First-principles data

When CoSi [#62] (+0.5% [010] uniaxial strain) is calculated with r2SCAN meta-GGA, the average DOS within approximately ±0.2 eV of the Fermi level is 0.490 states/eV per atom.

We ran HSEsol on AsSbSr [#156] (constrained to the BaSbAs lattice) and found that its average DOS within approximately ±0.2 eV of the Fermi level is 0.247 states/eV per atom.

When ordered Ti0.25Hf0.25Zr0.5 [#123] (constrained to the ScHfZr2 lattice) is calculated with PBEsol+SOC, the average DOS within approximately ±0.2 eV of the Fermi level is 1.710 states/eV per atom and the average band velocity magnitude at E_F is 3.455 10⁵ m/s.

When Bi2BrO4Tm [#123] (biaxially strained by +1.5% in the (001) plane) is calculated with HSE06 hybrid DFT, the average DOS within approximately ±0.2 eV of the Fermi level is 0.399 states/eV per atom, the spin polarization around the Fermi energy is -100 % and the largest on-site spin moment is 1.946 μ_B.